| formula | system | method | remark | result |
|---|---|---|---|---|
| amorphous In-Ga-Zn oxide (In:Ga:Zn = 5:1:6) | O atom (neighbours Zn at 1.98 Å (which has 4 O), In at 2.03 Å (4 O), In at 2.31 Å (7 O), In at 2.35 Å (6 O)), defect-free, quenched sample 2, 1 eV broadening, energy scale calibrated to ZnO's measured peak | r2SCAN with half a core hole | not checked against measurements; a learned potential made the glass | O K-edge XANES peak height (absolute cross section, peak 1 of 4) 0.99 Mb; O K-edge XAS peak cross-section (peak 2 of 4) 0.84 Mb; σ$_{abs}$ at the 3rd of 4 O K-edge peaks 0.62 Mb; oxygen K-edge X-ray absorption cross section at peak 4 of 4 0.47 Mb |
| melt-quenched amorphous InGaZnO$_{4}$ (quench rate 270 K/ps) | O atom (of a hydroxyl; neighbours Ga at 1.87 Å (which has 4 O), In at 2.26 Å (6 O); H at 0.983 Å; 0.98 Å from the defect) at interstitial H (charge +1; as a hydroxyl; nearest metals Ga at 2.4 Å, Ga at 2.6 Å, In at 2.7 Å, In at 2.8 Å and Ga at 2.9 Å), 1 eV broadening applied, energy calibrant: measured ZnO peak | r2SCAN with a full core hole | not checked against measurements; a learned potential made the glass | O K-edge XANES peak height (absolute cross section, peak 1 of 2) 0.95 Mb; O K-edge XAS peak cross-section (peak 2 of 2) 1.74 Mb |
| amorphous In-Ga-Zn oxide (In:Ga:Zn = 4:1:1) | O atom (of a hydroxyl; neighbours In at 2.17 Å (which has 5 O), In at 2.24 Å (6 O), In at 2.33 Å (6 O); H at 0.977 Å; 0.98 Å from the defect) at interstitial H (charge +1; as a hydroxyl; nearest metals In at 2.5 Å, In at 2.6 Å, In at 2.8 Å, Ga at 3.1 Å and In at 3.1 Å), 1 eV broadening, energy scale calibrated to ZnO's measured peak | r2SCAN with a full core hole | not checked against measurements; a learned potential made the glass | O K-edge XANES peak height (absolute cross section, peak 1 of 2) 1.38 Mb; O K-edge XAS peak cross-section (peak 2 of 2) 0.99 Mb |
| amorphous InZnO_x (In/Zn = 1/3) | O atom (neighbours Zn at 1.90 Å (which has 4 O), Zn at 1.98 Å (4 O), In at 2.13 Å (5 O), In at 2.57 Å (6 O)), quenched sample no. 3, free of defects, convolved with a 1 eV broadening function, energies calibrated on the observed peak of ZnO | LAK with a full core hole on r2SCAN geometries | not checked against measurements; a learned potential made the glass | O K-edge XANES peak height (absolute cross section, peak 1 of 2) 1.04 Mb; O K-edge XAS peak cross-section (peak 2 of 2) 0.48 Mb |
| amorphous In$_{2}$O$_{3}$ (a-In$_{2}$O$_{3}$) | O atom (neighbours In at 2.10 Å (which has 5 O), In at 2.12 Å (5 O), In at 2.30 Å (6 O), In at 2.30 Å (6 O)), quenched sample no. 4, free of defects, convolved with a 1 eV broadening function, energies calibrated on the observed peak of ZnO | LAK with a full core hole on r2SCAN geometries | not checked against measurements; a learned potential made the glass | O K-edge XANES peak height (absolute cross section, peak 1 of 3) 1.17 Mb; O K-edge XAS peak cross-section (peak 2 of 3) 0.70 Mb; σ$_{abs}$ at the 3rd of 3 O K-edge peaks 0.38 Mb |
| amorphous In-Ga-Zn oxide (In:Ga:Zn = 3:1:2) | O atom (neighbours In at 2.03 Å (which has 5 O), In at 2.05 Å (6 O), In at 2.08 Å (6 O)), defect-free, quenched sample 3, 1 eV broadening, energy scale calibrated to ZnO's measured peak | r2SCAN with half a core hole | not checked against measurements; a learned potential made the glass | O K-edge XANES peak height (absolute cross section, peak 1 of 3) 1.16 Mb; O K-edge XAS peak cross-section (peak 2 of 3) 0.86 Mb; σ$_{abs}$ at the 3rd of 3 O K-edge peaks 0.43 Mb |
| amorphous oxide with a metal composition of In:Ga:Zn = 3:1:1 | O atom (neighbours Ga at 1.83 Å (which has 4 O), Zn at 1.86 Å (4 O), In at 2.04 Å (5 O); 3.11 Å from the defect) at an O vacancy (charge 0; the missing O was bonded to 1 In and 3 Zn; nearest metals In at 1.2 Å, Zn at 2.0 Å, Zn at 2.4 Å, Zn at 2.8 Å and Zn at 3.3 Å), 1 eV broadening applied, energy calibrant: measured ZnO peak | r2SCAN with half a core hole | not checked against measurements; a learned potential made the glass | height of the only peak in the O K-edge absorption cross-section 1.28 Mb |
| amorphous oxide with a metal composition of In:Ga:Zn = 5:1:3 | O atom (neighbours In at 2.09 Å (which has 6 O), In at 2.11 Å (6 O), In at 2.24 Å (6 O), In at 2.25 Å (6 O)), quenched sample no. 1, free of defects, convolved with a 1 eV broadening function, energies calibrated on the observed peak of ZnO | r2SCAN with half a core hole | not checked against measurements; a learned potential made the glass | O K-edge XANES peak height (absolute cross section, peak 1 of 3) 1.05 Mb; O K-edge XAS peak cross-section (peak 2 of 3) 0.79 Mb; σ$_{abs}$ at the 3rd of 3 O K-edge peaks 0.91 Mb |
| amorphous InGaO_x (In/Ga = 1/1) | mean spectrum of 8 random O atoms, quenched sample no. 1, free of defects, convolved with a 1 eV broadening function, energies calibrated on the observed peak of ZnO | LAK with a full core hole on r2SCAN geometries | not checked against measurements; a learned potential made the glass | O K-edge XANES peak height (absolute cross section, peak 1 of 2) 0.89 Mb; O K-edge XAS peak cross-section (peak 2 of 2) 0.67 Mb |
| amorphous In-Zn oxide (In:Zn = 1:1) | O atom (neighbours Zn at 2.06 Å (which has 4 O), Zn at 2.07 Å (5 O), In at 2.07 Å (5 O), In at 2.19 Å (5 O); 2.52 Å from the defect) at an O vacancy (charge +2; the missing O was bonded to 3 In and 1 Zn; nearest metals Zn at 2.1 Å, In at 2.4 Å, In at 2.6 Å, In at 2.7 Å and Zn at 2.8 Å), 1 eV broadening, energy scale calibrated to ZnO's measured peak | r2SCAN with a full core hole | not checked against measurements; a learned potential made the glass | O K-edge XANES peak height (absolute cross section, peak 1 of 4) 1.06 Mb; O K-edge XAS peak cross-section (peak 2 of 4) 0.72 Mb; σ$_{abs}$ at the 3rd of 4 O K-edge peaks 0.43 Mb; oxygen K-edge X-ray absorption cross section at peak 4 of 4 0.43 Mb |
| amorphous oxide with a metal composition of In:Ga:Zn = 1:1:4 | O atom (neighbours Zn at 1.91 Å (which has 3 O), Zn at 1.96 Å (4 O), Zn at 1.98 Å (4 O), Zn at 2.02 Å (4 O); 2.9 Å from the defect) at an O vacancy (charge +2; the missing O was bonded to 1 In, 1 Ga and 1 Zn; nearest metals In at 2.2 Å, Zn at 2.3 Å, Ga at 2.8 Å, Zn at 3.1 Å and Zn at 3.4 Å), 1 eV broadening applied, energy calibrant: measured ZnO peak | LAK with a full core hole on r2SCAN geometries | not checked against measurements; a learned potential made the glass | O K-edge XANES peak height (absolute cross section, peak 1 of 3) 1.04 Mb; O K-edge XAS peak cross-section (peak 2 of 3) 0.48 Mb; σ$_{abs}$ at the 3rd of 3 O K-edge peaks 0.37 Mb |
| amorphous Ga$_{2}$O$_{3}$ (a-Ga$_{2}$O$_{3}$) | O atom (of a hydroxyl; neighbours Ga at 1.94 Å (which has 5 O), Ga at 1.97 Å (5 O); H at 0.968 Å; 0.97 Å from the defect) at interstitial H (charge +1; as a hydroxyl; nearest metals Ga at 2.4 Å, Ga at 2.5 Å, Ga at 3.0 Å, Ga at 3.3 Å and Ga at 3.4 Å), 1 eV broadening applied, energy calibrant: measured ZnO peak | r2SCAN with a full core hole | not checked against measurements; a learned potential made the glass | height of the only peak in the O K-edge absorption cross-section 1.65 Mb |
| amorphous oxide with a metal composition of In:Ga:Zn = 2:1:1 | O atom (of a hydroxyl; neighbours Ga at 2.12 Å (which has 6 O), In at 2.18 Å (6 O), In at 2.33 Å (6 O); H at 0.978 Å; 0.98 Å from the defect) at interstitial H (charge +1; as a hydroxyl; nearest metals In at 2.6 Å, In at 2.8 Å, Ga at 2.8 Å, In at 2.9 Å and Ga at 3.1 Å), 1 eV broadening applied, energy calibrant: measured ZnO peak | LAK with a full core hole on r2SCAN geometries | not checked against measurements; a learned potential made the glass | height of the only peak in the O K-edge absorption cross-section 1.50 Mb |
| amorphous InGaO_x (In/Ga = 3/1) | O atom (neighbours Ga at 1.85 Å (which has 5 O), Ga at 1.92 Å (5 O), In at 2.19 Å (6 O)), quenched sample no. 4, free of defects, convolved with a 1 eV broadening function, energies calibrated on the observed peak of ZnO | r2SCAN with half a core hole | not checked against measurements; a learned potential made the glass | O K-edge XANES peak height (absolute cross section, peak 1 of 3) 1.23 Mb; O K-edge XAS peak cross-section (peak 2 of 3) 0.94 Mb; σ$_{abs}$ at the 3rd of 3 O K-edge peaks 0.55 Mb |
| amorphous oxide with a metal composition of In:Ga:Zn = 2:1:2 | O atom (neighbours Ga at 1.90 Å (which has 4 O), Zn at 1.97 Å (4 O), Zn at 2.00 Å (4 O), Zn at 2.13 Å (5 O)), quenched sample no. 3, free of defects, convolved with a 1 eV broadening function, energies calibrated on the observed peak of ZnO | LAK with a full core hole on r2SCAN geometries | not checked against measurements; a learned potential made the glass | O K-edge XANES peak height (absolute cross section, peak 1 of 3) 1.31 Mb; O K-edge XAS peak cross-section (peak 2 of 3) 0.88 Mb; σ$_{abs}$ at the 3rd of 3 O K-edge peaks 0.38 Mb |
| amorphous oxide with a metal composition of In:Ga:Zn = 10:1:1 | O atom (neighbours Ga at 1.87 Å (which has 4 O), In at 2.11 Å (4 O), In at 2.15 Å (5 O); 2.5 Å from the defect) at an O vacancy (charge 0; the missing O was bonded to 3 In; nearest metals In at 1.8 Å, In at 2.3 Å, In at 2.3 Å, In at 3.1 Å and In at 3.6 Å), 1 eV broadening applied, energy calibrant: measured ZnO peak | r2SCAN with a full core hole | not checked against measurements; a learned potential made the glass; it may ionize in a larger cell | O K-edge XANES peak height (absolute cross section, peak 1 of 3) 0.92 Mb; O K-edge XAS peak cross-section (peak 2 of 3) 0.91 Mb; σ$_{abs}$ at the 3rd of 3 O K-edge peaks 0.35 Mb |